crystal; system; method; remark; result
hydrogenated amorphous silicon carbonitride (SiCN:H) with 39% H (modelled as Si36N22C28H54); reaction Si-N + CH3OH → Si-OCH3 + H-N of one molecule with one Si-N bond, at one 1.76 Å bond picked as typical, with the attacked Si bonded to 4 N, and the leaving N to 1 H and 2 Si at angles of 112° and 113° to the bond; r2SCAN+rVV10; "this method missed its lab check on reaction energies; the glass is a bond-switching model; other bonds change too"; "reaction free energy (25 °C, 1 bar of each gas) 1.77 eV; reaction free energy (400 °C, 1 bar of each gas) 2.55 eV; reaction free energy (900 °C, 1 bar of each gas) 3.55 eV"
SiO2 (amorphous, low density); reaction Si-O + HF → Si-F + H-O of one molecule with one Si-O bond, attack on Si bonded to 4 O, cleaving one 1.63 Å bond to O that bridges 2 Si at 160°, site chosen for low product energy; r2SCAN+rVV10; "this method missed its lab check on reaction energies; the glass is a bond-switching model"; "reaction free energy (25 °C, 1 bar of each gas) -0.38 eV; reaction free energy (400 °C, 1 bar of each gas) 0.18 eV; reaction free energy (900 °C, 1 bar of each gas) 0.90 eV"
Si30C10O55H30 supercell representing OSG (SiCOH) with 1 terminal methyl per 3 Si; reaction Si-CH3 + H2 → Si-H + CH4 of one molecule with one Si-CH3 bond, one bond selected for low ETS, r = 1.83 Å, θ(Si–C–X) = 107°/112°/113°, nearest neighbors of attacked Si: 3 O and 1 C, of leaving C: 3 H and 1 Si; r2SCAN+rVV10; "this method missed its lab check on reaction energies; the glass is a bond-switching model"; "ΔrG at 25 °C and gas partial pressures of 1 bar each, with the by-product released as a gas 0.01 eV; ΔrG at 400 °C and gas partial pressures of 1 bar each, with the by-product released as a gas -0.04 eV; ΔrG at 900 °C and gas partial pressures of 1 bar each, with the by-product released as a gas -0.05 eV"
vitreous HfO2; reaction Hf-O + H2 → Hf-H + H-O of one molecule with one Hf-O bond, bond selected as typical, Hf–O distance 2.2 Å, first shell of 8 O for the attacked Hf and 3 Hf for the leaving O, Hf–O–Hf angles involving the bond 103°, 144°; r2SCAN+rVV10; "this method missed its lab check on reaction energies; a learned potential made the glass; other bonds change too; the search is unsure in glasses with a metal; the attacked bond doesn't fully break"; "reaction free energy (25 °C, 1 bar of each gas) 2.62 eV; reaction free energy (400 °C, 1 bar of each gas) 3.12 eV; reaction free energy (900 °C, 1 bar of each gas) 3.80 eV"
organosilicate glass (SiCOH) in porous form (methyl:Si = 2:3, cell formula Si27C18O45H54); reaction Si-CH3 + NH3 → Si-NH2 + CH4 of one molecule with one Si-CH3 bond, at one 1.84 Å bond picked for a low transition state and for a low product, with the attacked Si bonded to 3 O and 1 C, and the leaving C to 3 H and 1 Si at angles of 111°, 111° and 111° to the bond; r2SCAN+rVV10; "this method missed its lab check on reaction energies; the glass is a bond-switching model"; "ΔrG at 25 °C and gas partial pressures of 1 bar each, with the by-product released as a gas -0.75 eV; ΔrG at 400 °C and gas partial pressures of 1 bar each, with the by-product released as a gas -0.71 eV; ΔrG at 900 °C and gas partial pressures of 1 bar each, with the by-product released as a gas -0.64 eV"
hydrogenated amorphous silicon-carbon alloy (a-SiC:H) with 42 at.% H (model composition Si40C44H60); reaction Si-CH3 + HF → Si-F + CH4 of one molecule with one Si-CH3 bond, at one 1.88 Å bond picked for a low transition state, with the attacked Si bonded to 2 C and 2 Si, and the leaving C to 3 H and 1 Si at angles of 108°, 109° and 114° to the bond; r2SCAN+rVV10; "this method missed its lab check on reaction energies; the glass is a bond-switching model"; "ΔrG at 25 °C and gas partial pressures of 1 bar each, with the by-product released as a gas -1.69 eV; ΔrG at 400 °C and gas partial pressures of 1 bar each, with the by-product released as a gas -1.69 eV; ΔrG at 900 °C and gas partial pressures of 1 bar each, with the by-product released as a gas -1.66 eV"
amorphous SiBCN with 8% H (modelled as Si28B24N54C8H10); reaction B-N + NH3 → B-NH2 + H-N of one molecule with one B-N bond, at one 1.58 Å bond picked as typical, with the attacked B bonded to 3 N, and the leaving N to 3 B and 1 Si at angles of 103°, 106° and 136° to the bond; r2SCAN+rVV10; "this method missed its lab check on reaction energies; the glass is a bond-switching model; other bonds change too; this glass's gap and easiest reactions may be those of defects"; "reaction free energy (25 °C, 1 bar of each gas) 1.15 eV; reaction free energy (400 °C, 1 bar of each gas) 1.88 eV; reaction free energy (900 °C, 1 bar of each gas) 2.83 eV"
hydrogenated amorphous silicon nitride (SiN:H) with 20% H (modelled as Si44N62H26); reaction Si-N + H2O → Si-OH + H-N of one molecule with one Si-N bond, at one 1.8 Å bond picked as typical, with the attacked Si bonded to 4 N, and the leaving N to 3 Si at angles of 113° and 140° to the bond; r2SCAN+rVV10; "this method missed its lab check on reaction energies; the glass is a bond-switching model; the attacked bond doesn't fully break; includes a lasting rearrangement of the glass"; "reaction free energy (25 °C, 1 bar of each gas) 1.86 eV; reaction free energy (400 °C, 1 bar of each gas) 2.50 eV; reaction free energy (900 °C, 1 bar of each gas) 3.33 eV"
amorphous SiOCN containing 11 atomic percent hydrogen (modeled as Si40O40N18C10H14); reaction Si-O + HF → Si-F + H-O of one molecule with one Si-O bond, at a representative 1.66 Å Si–O bond, attacked Si coordinated by 2 O, 1 N and 1 C, leaving O by 2 Si, Si–O–Si angle 120°; r2SCAN+rVV10; "this method missed its lab check on reaction energies; the glass is a bond-switching model; the attacked bond doesn't fully break"; "reaction free energy (25 °C, 1 bar of each gas) 0.87 eV; reaction free energy (400 °C, 1 bar of each gas) 1.44 eV; reaction free energy (900 °C, 1 bar of each gas) 2.18 eV"
amorphous InGaZnO4; reaction Zn-O + H2O → Zn-OH + H-O of one molecule with one Zn-O bond, at one 2.06 Å bond picked as typical, with the attacked Zn bonded to 5 O, and the leaving O to 1 Ga, 1 Zn and 2 In at angles of 95°, 104° and 125° to the bond; r2SCAN+rVV10; "this method missed its lab check on reaction energies; a learned potential made the glass; other bonds change too; the search is unsure in glasses with a metal; the molecule falls apart with no barrier; includes a lasting rearrangement of the glass"; "reaction free energy (25 °C, 1 bar of each gas) 1.52 eV; reaction free energy (400 °C, 1 bar of each gas) 2.20 eV; reaction free energy (900 °C, 1 bar of each gas) 3.09 eV"
amorphous H12Si108 (a-Si:H, 10 at.% H); reaction Si-H + H2 → Si-H + H2 of one molecule with one Si-H bond, at one 1.5 Å bond picked for a low product, with the attacked Si bonded to 1 H and 3 Si, and the leaving H to 1 Si; r2SCAN+rVV10; "this method missed its lab check on reaction energies; a learned potential made the glass; some cells of the glass have a lower form; an exchange, so it measures only a rearrangement of the glass; counted from a lower form of the glass"; "ΔrG at 25 °C and gas partial pressures of 1 bar each, with the by-product released as a gas 0.00 eV; ΔrG at 400 °C and gas partial pressures of 1 bar each, with the by-product released as a gas 0.00 eV; ΔrG at 900 °C and gas partial pressures of 1 bar each, with the by-product released as a gas 0.00 eV"
CH2-bridged OSG (SiCOH) with CH2 at 25% of the bridging sites (modeled as Si32C16O48H32); reaction Si-C + H2 → Si-H + H-C of one molecule with one Si-C bond, at a typical Si–C linkage of 1.88 Å, target Si bonded to 2 O and 2 C, leaving C to 2 H and 2 Si, with Si–C–X angles of 107°, 108° and 118°; r2SCAN+rVV10; "this method missed its lab check on reaction energies; the glass is a bond-switching model"; "reaction free energy (25 °C, 1 bar of each gas) 0.99 eV; reaction free energy (400 °C, 1 bar of each gas) 1.49 eV; reaction free energy (900 °C, 1 bar of each gas) 2.16 eV"
vitreous Al2SiO5; reaction Al-O + H2O → Al-OH + H-O of one molecule with one Al-O bond, one scissile bond of 1.92 Å selected for a low-lying transition state, with 5 O around the target Al and 3 Al around the leaving O, whose other bonds are at 124° and 127° to it; r2SCAN+rVV10; "this method missed its lab check on reaction energies; a learned potential made the glass; other bonds change too; the search is unsure in glasses with a metal"; "reaction free energy (25 °C, 1 bar of each gas) -0.83 eV; reaction free energy (400 °C, 1 bar of each gas) -0.16 eV; reaction free energy (900 °C, 1 bar of each gas) 0.70 eV"
phosphosilicate glass (PSG) with P:Si = 1:8 (Si32P4O74 model); reaction Si-O + HF → Si-F + H-O of one molecule with one Si-O bond, attack on Si bonded to 4 O, cleaving one 1.63 Å bond to O that bridges 2 Si at 156°, site chosen for low product energy; r2SCAN+rVV10; "this method missed its lab check on reaction energies; the glass is a bond-switching model"; "reaction free energy (25 °C, 1 bar of each gas) -0.48 eV; reaction free energy (400 °C, 1 bar of each gas) 0.08 eV; reaction free energy (900 °C, 1 bar of each gas) 0.81 eV"
amorphous HfSiO4; reaction Si-O + H2 → Si-H + H-O of one molecule with one Si-O bond, at one 1.62 Å bond picked for a low transition state, with the attacked Si bonded to 4 O, and the leaving O to 1 Si and 2 Hf at angles of 98° and 155° to the bond; r2SCAN+rVV10; "this method missed its lab check on reaction energies; a learned potential made the glass; other bonds change too; the search is unsure in glasses with a metal; the attacked bond doesn't fully break"; "reaction free energy (25 °C, 1 bar of each gas) 1.33 eV; reaction free energy (400 °C, 1 bar of each gas) 1.82 eV; reaction free energy (900 °C, 1 bar of each gas) 2.50 eV"